First-principles data

a 4-layer stack of GaSe in AbbA CaaC BccB CbbC stacking, sites lettered from the bottom, anions in capitals by r2SCAN+rVV10 (remark: not checked against measurements) → site-averaged electrostatic potential difference φ_2 − φ_1 (layers indexed bottom to top) 25.4 mV, sheet density of electrons donated by layer 1 to layer 2 above -0.70 ×10¹² cm⁻², site-averaged electrostatic potential difference φ_3 − φ_2 (layers indexed bottom to top) 18.1 mV, sheet density of electrons donated by layer 2 to layer 3 above -0.64 ×10¹² cm⁻², site-averaged electrostatic potential difference φ_4 − φ_3 (layers indexed bottom to top) -7.9 mV, sheet density of electrons donated by layer 3 to layer 4 above 0.06 ×10¹² cm⁻²
4-layer GaS slab in the AbbA/CaaC/AbbA/BccB stacking order, sites lettered from the bottom, anions in capitals by r2SCAN+rVV10 (remark: not checked against measurements) → site-averaged electrostatic potential difference φ_2 − φ_1 (layers indexed bottom to top) 17.4 mV, sheet density of electrons donated by layer 1 to layer 2 above -0.55 ×10¹² cm⁻², site-averaged electrostatic potential difference φ_3 − φ_2 (layers indexed bottom to top) -11.0 mV, sheet density of electrons donated by layer 2 to layer 3 above 0.53 ×10¹² cm⁻², site-averaged electrostatic potential difference φ_4 − φ_3 (layers indexed bottom to top) -16.8 mV, sheet density of electrons donated by layer 3 to layer 4 above 0.54 ×10¹² cm⁻²
4-layer stack of MoSi2N4 in AbBcBbA BcCaCcB CaAbAaC BcCaCcB stacking, sites lettered from the bottom, anions in capitals by rev-vdW-DF2 with spin-orbit coupling (remark: not checked against measurements) → site-averaged electrostatic potential difference φ_2 − φ_1 (layers indexed bottom to top) 137.0 mV, site-averaged electrostatic potential difference φ_3 − φ_2 (layers indexed bottom to top) 134.0 mV, site-averaged electrostatic potential difference φ_4 − φ_3 (layers indexed bottom to top) -133.8 mV
6-layer WS2 (stacking AbA, CaC, AbA, BcB, AbA, BcB), sites lettered from the bottom, anions in capitals by LDA (remark: not checked against measurements) → site-averaged electrostatic potential difference φ_2 − φ_1 (layers indexed bottom to top) 90.9 mV, site-averaged electrostatic potential difference φ_3 − φ_2 (layers indexed bottom to top) -78.2 mV, site-averaged electrostatic potential difference φ_4 − φ_3 (layers indexed bottom to top) -77.2 mV, site-averaged electrostatic potential difference φ_5 − φ_4 (layers indexed bottom to top) 77.0 mV, site-averaged electrostatic potential difference φ_6 − φ_5 (layers indexed bottom to top) -90.9 mV
5-layer stack of H-MoTe2 in AbA CaC AbA BcB CaC stacking, sites lettered from the bottom, anions in capitals by rev-vdW-DF2 (remark: not checked against measurements) → site-averaged electrostatic potential difference φ_2 − φ_1 (layers indexed bottom to top) 62.9 mV, site-averaged electrostatic potential difference φ_3 − φ_2 (layers indexed bottom to top) -55.6 mV, site-averaged electrostatic potential difference φ_4 − φ_3 (layers indexed bottom to top) -58.7 mV, site-averaged electrostatic potential difference φ_5 − φ_4 (layers indexed bottom to top) -65.9 mV
6L WSe2 stack with AbA BcB AbA CaC BcB CaC stacking, sites lettered from the bottom, anions in capitals by LDA (remark: not checked against measurements) → site-averaged electrostatic potential difference φ_2 − φ_1 (layers indexed bottom to top) -49.6 mV, site-averaged electrostatic potential difference φ_3 − φ_2 (layers indexed bottom to top) 62.6 mV, site-averaged electrostatic potential difference φ_4 − φ_3 (layers indexed bottom to top) 65.4 mV, site-averaged electrostatic potential difference φ_5 − φ_4 (layers indexed bottom to top) 64.0 mV, site-averaged electrostatic potential difference φ_6 − φ_5 (layers indexed bottom to top) -76.5 mV
a 3-layer stack of α-In2Se3-type Ga2Se3 (fourfold side down) in AbBcA BcCaB CaAbC stacking, sites lettered from the bottom, anions in capitals by rev-vdW-DF2 (remark: not checked against measurements; rough, as the gap is nearly or fully closed) → site-averaged electrostatic potential difference φ_2 − φ_1 (layers indexed bottom to top) -563.9 mV, site-averaged electrostatic potential difference φ_3 − φ_2 (layers indexed bottom to top) -508.3 mV